First-principles data

At the DFT-PBEsol level, atomic sulfur adsorbed on the (0001) surface of Ru (space group P6_3/mmc, no. 194) (S adsorbed in an hcp hollow at the A-type step (close-packed, square microfacet), coordinated to 2 edge Ru and 1 terrace Ru, 1 S per 8.1 Å of step length, unreconstructed stepped (01-19) surface, terraces averaging 10.5 Å in width between alternating A- and B-type steps) (remark: not checked against measurements; on a coarse k-mesh; may be a saddle) shows an E − E(most stable step site) of 0.37 eV.